Calculated properties

We ran DFT-LDA on Hf0.5Zr0.5O2 in the monoclinic P21/c phase with cation-site fractions of 3.12% Al and 3.12% Sc and a compensating O-site vacancy fraction of 1.56% (stress-free, Hf15Zr15AlScO63 SQS supercell, one configuration) (remark: not checked against measurements) and found that its ΔE vs. Pca2_1 is -45.2 meV per formula unit.
We ran r2SCAN+rVV10 on HfO2:Ba,Mo (6.25 and 6.25 cat%, respectively) in the monoclinic P21/c phase (stress-free, Hf28Ba2Mo2O64 SQS supercell, one configuration) (remark: not checked against measurements) and found that its ΔE vs. Pca2_1 is -17.2 meV per formula unit.
We ran r²SCAN on m-Hf0.5Zr0.5O2 in P21/c with S replacing anions on 1.56% of anion sites (stress-free, Hf16Zr16O63S SQS supercell, one configuration) (remark: not checked against measurements) and found that its ΔE vs. Pca2_1 is -56.2 meV per formula unit.
We ran HSE06 on r2SCAN+rVV10 geometries on ZrO2, tetragonal, S.G. P42/nmc, cation sites 3.12% Si and 3.12% Sn (stress-free, Zr30SiSnO64 SQS supercell, one configuration) (remark: the same calculation in r2SCAN+rVV10 missed its lab check) and found that its ΔE vs. Pca2_1 is -12.1 meV per formula unit.
We ran r2SCAN+rVV10 on Ba,Nb co-doped antipolar orthorhombic Pbca ZrO2 with 6.25% Ba and 12.5% Nb on the cation sites (stress-free, Zr26Nb4Ba2O64 SQS supercell, one configuration) (remark: not checked against measurements) and found that its ΔE vs. Pca2_1 is -16.4 meV per formula unit.
When non-polar orthorhombic (Pbcn) HfO2 with Al on 6.25% of the cation sites and Mo on 3.12% of the cation sites (stress-free, one quasi-random Hf29Al2MoO64 cell) is calculated with r²SCAN (remark: not checked against measurements), the ΔE vs. Pca2_1 is -9.6 meV per formula unit.
We ran DFT-LDA on monoclinic (P21/c) HfO2 with La on 12.5% of the cation sites and compensating vacancies on 3.12% of the O sites, with the dopants clustered on neighbouring sites (stress-free, Hf28La4O62 cell) (remark: not checked against measurements; the polar phase is strongly distorted) and found that its ΔE vs. Pca2_1 is -7.5 meV per formula unit.
We ran DFT-LDA on O-deficient, C-doped tetragonal HfO2 (P42/nmc) with 3.12% C on anion sites and 3.12% compensating vacancies on O sites (Hf32C2O60 supercell, zero stress) (remark: the same calculation in r2SCAN+rVV10 missed its lab check; the tetragonal cell is distorted, and is tetragonal only on average) and found that its ΔE vs. Pca2_1 is -8.7 meV per formula unit.
When (La, Sc)-codoped ZrO2 in the antipolar Pbca structure (6.25% and 6.25% cation substitution, respectively, with compensating vacancies at 3.12% of O sites) (stress-free, Zr28La2Sc2O62 SQS supercell, one configuration) is calculated with HSE06 on r2SCAN+rVV10 geometries (remark: not checked against measurements; a more distorted form of the stress-free polar phase is lower), the ΔE vs. Pca2_1 is 1.9 meV per formula unit.
We ran r2SCAN+rVV10 on tetragonal (P42/nmc) ZrO2 with N on 3.12% and H on 3.12% of the anion sites (Zr32O60N2H2 supercell, zero stress) (remark: this method missed its lab check) and found that its ΔE vs. Pca2_1 is 19.0 meV per formula unit.
When monoclinic P21/c Hf0.75Zr0.25O2 with 6.25% cation-site Ba doping and 3.12% of O sites vacant for charge compensation (stress-free, Hf23Zr7Ba2O62 SQS supercell, one configuration) is calculated with HSE06 on r2SCAN+rVV10 geometries (remark: not checked against measurements), the ΔE vs. Pca2_1 is -36.6 meV per formula unit.
We ran GGA-PBEsol on ZrO2, tetragonal, S.G. P42/nmc, cation sites 6.25% Zn and 6.25% Mo (stress-free, Zr28Zn2Mo2O64 SQS supercell, one configuration) (remark: the same calculation in r2SCAN+rVV10 missed its lab check; the tetragonal cell is distorted, and is tetragonal only on average) and found that its ΔE vs. Pca2_1 is -1.9 meV per formula unit.
When non-polar orthorhombic Hf0.75Zr0.25O2 (space group Pbcn) doped with 3.12 cat.% Ba and charge-balanced by oxygen vacancies on 1.56% of oxygen sites (stress-free, Hf23Zr8BaO63 SQS supercell, one configuration) is calculated with HSE06 on r2SCAN+rVV10 geometries (remark: not checked against measurements), the ΔE vs. Pca2_1 is 19.5 meV per formula unit.
We ran GGA-PBEsol on Ca,W co-doped antipolar orthorhombic Pbca HfO2 with 6.25% Ca and 6.25% W on the cation sites (stress-free, Hf28Ca2W2O64 SQS supercell, one configuration) (remark: not checked against measurements) and found that its ΔE vs. Pca2_1 is -14.6 meV per formula unit.
When strontium-doped tetragonal HfO2 (P42/nmc), 3.12% of cation sites, with O vacancies on 1.56% (compensating) plus 1.56% (uncompensated) of O sites (stress-free, Hf31SrO62 SQS supercell, one configuration) is calculated with r²SCAN (remark: the same calculation in r2SCAN+rVV10 missed its lab check; the tetragonal cell is distorted, and is tetragonal only on average), the ΔE vs. Pca2_1 is 45.9 meV per formula unit.
When ZrO2, tetragonal, S.G. P42/nmc, cation sites 9.38% Sc and 9.38% V (stress-free, Zr26Sc3V3O64 SQS supercell, one configuration) is calculated with HSE06 on r2SCAN+rVV10 geometries (remark: the same calculation in r2SCAN+rVV10 missed its lab check), the ΔE vs. Pca2_1 is -32.8 meV per formula unit.
When tetragonal (P42/nmc) Hf0.5Zr0.5O2 with Mg on 3.12% of the cation sites, compensating vacancies on 1.56% of the O sites and uncompensated vacancies on 1.56% of the O sites (stress-free, one quasi-random Zr16Hf15MgO62 cell) is calculated with HSE06 on r2SCAN+rVV10 geometries (remark: the same calculation in r2SCAN+rVV10 missed its lab check), the ΔE vs. Pca2_1 is 33.9 meV per formula unit.
When HfO2:Si,Ti (3.12 and 3.12 cat%, respectively) in the monoclinic P21/c phase (stress-free, Hf30SiTiO64 SQS supercell, one configuration) is calculated with HSE06 on r2SCAN+rVV10 geometries (remark: not checked against measurements), the ΔE vs. Pca2_1 is -69.0 meV per formula unit.
We ran GGA-PBEsol on non-polar orthorhombic (Pbcn) Hf0.5Zr0.5O2 with S on 6.25% of the anion sites (stress-free, Hf16Zr16O60S4 SQS supercell, one configuration) (remark: not checked against measurements) and found that its ΔE vs. Pca2_1 is 40.1 meV per formula unit.
When antipolar orthorhombic (Pbca) HfO2 with Sc on 6.25% of the cation sites and Mo on 3.12% of the cation sites (stress-free, one quasi-random Hf29Sc2MoO64 cell) is calculated with r²SCAN (remark: not checked against measurements), the ΔE vs. Pca2_1 is -12.2 meV per formula unit.
When the tetragonal (P42/nmc) phase of ZrO2 doped with Pr on 12.5% of cation sites, with 3.12% of the O sites vacant for charge compensation (stress-free, Zr28Pr4O62 SQS supercell, one configuration) is calculated with HSE06 on r2SCAN+rVV10 geometries (remark: the same calculation in r2SCAN+rVV10 missed its lab check; the polar phase is strongly distorted), the ΔE vs. Pca2_1 is -22.8 meV per formula unit.
We ran GGA-PBEsol on antipolar orthorhombic (Pbca) Hf0.5Zr0.5O2 with La on 3.12% of the cation sites and P on 3.12% of the cation sites (stress-free, one quasi-random Hf15Zr15LaPO64 cell) (remark: not checked against measurements) and found that its ΔE vs. Pca2_1 is 7.0 meV per formula unit.
We ran HSE06 on r2SCAN+rVV10 geometries on the tetragonal (P42/nmc) phase of Hf0.75Zr0.25O2 doped with Gd on 12.5% of cation sites, with 3.12% of the O sites vacant for charge compensation (stress-free, Hf21Zr7Gd4O62 SQS supercell, one configuration) (remark: the same calculation in r2SCAN+rVV10 missed its lab check; nearer to cubic than to tetragonal) and found that its ΔE vs. Pca2_1 is -2.3 meV per formula unit.
We ran HSE06 on r2SCAN+rVV10 geometries on Ca,Nb co-doped antipolar orthorhombic Pbca HfO2 with 6.25% Ca and 12.5% Nb on the cation sites (stress-free, Hf26Nb4Ca2O64 SQS supercell, one configuration) (remark: not checked against measurements) and found that its ΔE vs. Pca2_1 is -8.6 meV per formula unit.